DFT results

1. Sn3AgNi4La2 [P-4m2]: r2SCAN meta-GGA nearest neighbours (Ni–Sn) 2.50 Å, nearest neighbours (Ni–Ag) 2.58 Å, nearest neighbours (La–Ni) 3.33 Å
2. CrMn2ZnN [P4/mmm]: r2SCAN meta-GGA mean Bader basin volume (Cr) 11.8 Å³, mean Bader basin volume (Mn) 11.7 Å³, mean Bader basin volume (Zn) 16.7 Å³, mean Bader basin volume (N) 9.7 Å³